Computed values

## rearranged form of amorphous InGaZnO4 with OH, after replacing 3.4 OH per nm² by Cl, reaction OH(surface) + 1/2 Cl2(g) → Cl(surface) + 1/2 O2(g) + 1/2 H2(g), 1.16 nm² cell
rev-vdW-DF2//r²SCAN+rVV10 results
remark: not checked against measurements; a rebuilt layer, which a real surface needn't reach; one patch of a glass that a learned potential made
mean reaction energy (from zero up to this coverage): 0.95 eV

## gas-phase dissociative ionization e⁻ + 2-C4F8 → CF3CFCFCF2⁺ + F + 2 e⁻, parent molecule: (E)-octafluoro-2-butene
r²SCAN-D4//ωB97X-D3(BJ) results
thermochemical threshold energy at 0 K: 13.01 eV

## incorporated water (one molecule, as H2O or two hydroxyls) in amorphous In-Ga-Zn-O with [In]:[Ga]:[Zn] = 1:1:2, at a site beside a void where it rests at charge 0 as two hydroxyls, with O bonded to Ga at 1.86 Å, In at 2.21 Å, and O bonded to Zn at 1.96 Å, Zn at 2.11 Å, In at 2.22 Å, Fermi level at the conduction band minimum, against water vapour
HISS results
remark: a learned potential made the glass; not checked against measurements, and a related check on crystals missed; without dispersion; one site in one model
formation energy (charge 0): -1.20 eV

## amorphous indium zinc oxide with an atomic In:Zn ratio of 1:2, In atom (bonded to 5 O at 2.09 to 2.24 Å), quenched sample no. 1, free of defects
r²SCAN with semicore states results
remark: such values missed their lab check, which had only other elements; a learned potential made the glass
quadrupole coupling C_Q of ¹¹⁵In: 234 MHz

## Rh_6/(2×2)-O/Ru(0001) (θ_O = 0.25 ML, O at hcp sites), lowest-energy structure found, unreacted with the surface
r²SCAN+rVV10 results
remark: this method missed its lab check; a larger cell may hold a lower, longer shape; rests on an intact structure that is metastable against reacting with the surface; the program warned about an electronic state; the slab's magnetism may be an artefact
binding energy per atom against isolated adatoms (positive if bound): 0.73 eV
energy to detach one atom as an isolated adatom: 1.19 eV

## amorphous MgSiO3, reaction Si-O + HF → Si-F + H-O of one molecule with one Si-O bond, at one 1.59 Å bond picked for a low transition state, with the attacked Si bonded to 4 O, and the leaving O to 1 Si and 2 Mg at angles of 90° and 135° to the bond
PBE0-D3(BJ) on r²SCAN+rVV10 geometries results
remark: barely checked against measurements; a learned potential made the glass; other bonds change too; probably about 0.2 eV too low, to judge by coupled cluster on molecules; the search is unsure in glasses with a metal; the highest of 2 saddles; the attacked bond doesn't fully break; counted from a lower form of the glass
transition-state energy (relative to the free gas and the empty glass): -0.18 eV

## GaN (P63mc) at a doping level of 1.2×10²¹ cm⁻³ (2.78% substitution of Ga by Zn), ordered neutral dopants, r2SCAN lattice parameters of the pristine host, site symmetry 3m
r2SCAN results
remark: not checked against measurements
mean nearest-neighbor distance of Zn: 2.008 Å
shortest nearest-neighbor distance of Zn: 2.000 Å
longest nearest-neighbor distance of Zn: 2.011 Å
displacement of Zn from the lattice site: 0.02 Å
mean nearest-neighbor distance of the replaced atom in the undoped host: 1.948 Å

## gaseous FeO(OH), name: hydroxooxoiron
B2GP-PLYP-D3(BJ)//ωB97X-D3(BJ) results
remark: not checked against measurements; the double hybrid and the other functionals disagree; a ground state's spin is unsure; spin-contaminated; an electronic state is unsure
adiabatic ionization energy: 10.58 eV

## binding of neutral C6H6O2 to [Sn(OH)4(H2O)2] in water yielding [Sn(C6H4O2)(OH)2(H2O)2] and 2 H2O, ligand, in any protonation state: catecholate
LC-ωPBE-D3(BJ)/SMD//B3LYP-D4 with no outer waters results
remark: not checked against measurements, and ωB97M-V/SMD's mean absolute error on binding constants is 8.1 log units
log10 of the equilibrium constant at 25 °C: 5.5

## surface reaction P(CH3)3_ads → P(CH3)2_ads + CH3_ads at the Al-terminated (001) surface of θ-CuAl2
rev-vdW-DF2 results
C-P distance in the transition state (breaking bond): 2.37 Å
magnitude of the transition state's imaginary frequency (rigid slab): 409 cm-1
net Bader charge on the adsorbate in the transition state: -0.77 e
zero-point correction to the forward barrier: -0.11 eV

## isolated neutral Mn–Pd diatomic system, lowest-energy state found, classical scattering from the repulsive branch, as a function of c.m. collision energy
scalar-relativistic MP2 results
remark: not checked against measurements; less sure, as one determinant describes the pair poorly; far from CCSD(T), as second order isn't enough
momentum-transfer cross section (at 100 eV): 3.80 Å²
momentum-transfer cross section (at 300 eV): 2.43 Å²
momentum-transfer cross section (at 1000 eV): 1.38 Å²
momentum-transfer cross section (at 3000 eV): 0.736 Å²

## the reaction AlH(acac)* → AlH* + acac* on Ni(111), acac: acetylacetonate
RPBE//rev-vdW-DF2 results
remark: this method puts whole depositions too far uphill
reaction energy (each species adsorbed separately): 2.34 eV

## diffusion of the interstitial H along the Σ13 (510)[001] symmetric tilt grain boundary in diamond-cubic Si, charge -1
PBEsol results
remark: not checked against measurements; no finite-size charge correction
migration barrier (along [001]): 0.64 eV
migration barrier (along [1-50]): 0.64 eV
migration barrier in the easiest direction minus the bulk's: 0.30 eV

## h-BN in P63/mmc, no. 194, Sb replacing B (Sb_B)
DD-RSH-CAM results
distance from the Sb atom to its nearest neighbour, N (charge +2): 1.86 Å
displacement of the Sb atom from the lattice site (charge +2): 1.02 Å
distance from the Sb atom to its nearest neighbour, N (charge +1): 1.91 Å
displacement of the Sb atom from the lattice site (charge +1): 0.90 Å
distance from the Sb atom to its nearest neighbour, N (charge 0): 1.95 Å
displacement of the Sb atom from the lattice site (charge 0): 0.81 Å

## (Mg, Zr)-codoped w-AlN with Mg on 16.7% and Zr on 16.7% of cation sites, (0001) layer biaxially strained by -1%, one Al32Mg8Zr8N48 quasirandom cell, no configurational averaging
r2SCAN results
remark: not checked against measurements
lattice constant a: 3.214 Å
lattice constant c: 5.101 Å

## Si•(Si₂O) dangling bond near the SiO2/Si0.75Ge0.25(001) interface with the Si0.75Ge0.25 held to the Si in-plane lattice, 0.7 Å into the Si0.75Ge0.25 from interface 2, total charge -1, reaction: Si-H + H in a bond of the channel → bare Si + H2
HISS results
remark: one path at one site in one model; the bonds that change differ from those named; the products have a lower arrangement; the same calculation in HSE06 missed its lab check
energy of the final state relative to the neutral dangling bond alone, H2 in the gas and an electron at the conduction edge of Si0.75Ge0.25: 0.88 eV